First-principles data

We ran DFT (PBEsol) on BaSnO2 (P4mm) and found that its theoretical lowest direct bandgap is 1.185 eV.